Computed values

[rev-vdW-DF2] O3 adsorbed on Ir(211) precovered with 1.6 hfac per nm², 1.82 nm² cell, hfac: hexafluoroacetylacetonate (remark: this method missed its lab check on clean surfaces; an adsorbed state may be short-lived; only a state on top of the layer, and a chemisorbed one may have been missed; it may split as it lands): adsorption energy E_ads (negative = bound) = -0.22 eV
[r2SCAN+rVV10] bare NiSi (010) substrate (Pnma axes, b < a, c), Si atom (bonded to 3 C and N; one of 2 alike) of intact adsorbed SiMe3(NHSiMe3), at a coverage of 0.44/nm² (remark: the thin slab distorts; the surface is metastable, as it has a lower form; at best metastable, as a reacted form is lower): d_min(Si–C) = 1.85 Å, maximum Si–C bond length = 1.86 Å, interatomic distance between bonded Si and N atoms = 1.86 Å, perpendicular height above the outermost heavy atom of the adsorbate-free substrate = 3.2 Å
[PBE0-D3(BJ)//ωB97X-D3(BJ)] gaseous Ga(OH)(Me-amd)2, name: bis(N,N'-dimethylacetamidinato)(hydroxo)gallium (remark: not checked against measurements; the ion is at best metastable): anion vertical detachment energy (after anion rearrangement) = 2.45 eV
[a collision-limit estimate on ωB97M-V//PBE0-D3(BJ) with Lindemann falloff] the gas-phase reaction Ru(Me-amd)2(CO)2 → Ru(Me-amd)2(CO) + CO, Me-amd: N,N'-dimethylacetamidinate (remark: not checked against measurements): log10 of the upper limit to the rate constant in s⁻¹ at 300 °C in 100 Pa of N2 = 3.6
[HSE06 on r2SCAN geometries] cubic InP (space group F-43m), gallium on the phosphorus sublattice at the In-core 30° Shockley partial dislocation, Burgers vector 1/6⟨112⟩, line along ⟨110⟩, glide plane (111), core structure: glide set, with its core atoms paired along the line, one defect per 16.7 Å of line (remark: the same calculation in r2SCAN missed its lab check in Si): E_b to the dislocation, attraction positive, E_F − E_VBM = 65% of E_g, q = 0 at the core and -1 in the bulk = 1.32 eV, E_b to the dislocation (q = 0, E_b > 0 attractive) = 1.42 eV
[r2SCAN+rVV10] bilayer of ZrSSe (Se-Zr-S from the bottom) on GaSe sliding from AbbA BaC to AbbA CbA stacking, bottom-up stacking notation, uppercase anions, strained into a commensurate 1×1 cell (remark: not checked against measurements): a = 3.742 Å, equi-biaxial in-plane strain ε_∥ in GaSe = -0.22 %, biaxial strain, ZrSSe layer with Se-Zr-S ordering from the bottom = 0.25 %, magnitude of the electrostatic potential step across a lone ZrSSe layer on this lattice = 0.076 V, change in the potential step ΔV = V(vacuum above) − V(vacuum below) = -58.8 mV, magnitude of ΔP_2D/2 on switching (out-of-plane dipole per unit area) = 0.260 pC/m
[r2SCAN+rVV10] (0001)-oriented β-Si3N4 with 6.0 NH2 and 6.0 NH surface species per nm², band of the bend of CH bonded to two C and Hf (mixed with the C-C stretch of CH bonded to two C and Hf; C-C stretch of CH3 bonded to C; the highest in wavenumber of 5 such; one mode per cell) at the reacting site after the step N-H* + Hf(MeCp)2Me(OMe) → N-Hf(MeCp)2(OMe)* + CH4, slab model with a cell area of 1.5 nm² (remark: such values missed their lab check in r2SCAN+rVV10; the product may have lower forms): ω_harm = 1534 cm^-1, harmonic frequency of the deuterated isotopologue (D replacing H) = 1490 cm^-1
[GGA-PBEsol] amorphous InGaZnO4 surface with 6.9 OH groups per nm², band of the rock of CH3 bonded to C (the 2nd highest in wavenumber of 3 such; 2 modes per cell) at the reacting site before the step O-H* + O-SiH2(NHtBu)* → (O)2SiH2* + tBuNH2 (earlier: SiH2(NHtBu)2 binds at O-H and loses NHtBu as tBuNH2), slab model with a cell area of 1.2 nm² (remark: such values missed their lab check in r2SCAN+rVV10; one small patch, and a learned potential made the glass): ω_harm (intensity-weighted mean) = 1014 cm^-1
[rev-vdW-DF2] CH3* on Si-terminated IrSi(011) (b < a < c) at a preadsorbed Si coverage of 7.6 nm⁻², periodic surface cell of 1.57 square nanometres (remark: this method missed its lab check on clean surfaces): adsorption energy E_ads (negative = bound) = -2.77 eV, shift in adsorption energy vs. the clean surface (positive if weaker) = -0.07 eV
[r2SCAN ΔSCF] Ru(0001)–amorphous SiO2–Ru(0001) junction with O added at an areal density of 1.1 nm⁻², O atom (bonded to 1 Si at 1.66 Å, 1 Al at 1.88 Å and 1 Ru at 2.20 Å; bonded to the added Al; 1.6 Å into the amorphous SiO2 from the electrode's outer plane) at Al on Ru's site (in the electrode's outer plane) in a stack (remark: atoms' shifts narrowly missed their lab check; one small model of the interface; the shift's zero is unsure by a few tenths of an eV): O 1s core-level shift relative to the mean binding energy 3 to 5.5 Å from the metal in defect-free amorphous SiO2 = -1.46 eV
[ωB97M(2) with measured sublimation enthalpies and rev-vdW-DF2's formation energy of the solid] reaction 3 Rh(Me-amd)(CO)2(g) + 2 Si2H6(g) → Rh3Si4(s) + 3 CH3NCCH2(g) + 3 HCN(g) + 6 CO(g) + 21/2 H2(g), Me-amd: N,N'-dimethylacetamidinate (remark: the same calculation in ωB97M-V missed its lab check): reaction enthalpy at 298 K = 4.83 eV
[TASK on r2SCAN geometries] crystalline InGaZnO4 (R3m) at a substitutional Te doping level of 1.4×10²¹/cm³ (In-site fraction 11.1%), layered Ga/Zn ordering, periodically repeated neutral impurities of C_s symmetry, r2SCAN lattice of the pure host crystal, spin-orbit coupling not included (remark: the same calculation in HSE06 missed its lab check; another form is close in energy, and other methods may prefer it): Fermi energy measured from the top of the valence band = 3.854 eV, shift of the absorption edge to higher energy = 1.198 eV, electron optical mass = 0.526 m_0, bare free-carrier plasmon energy = 1.89 eV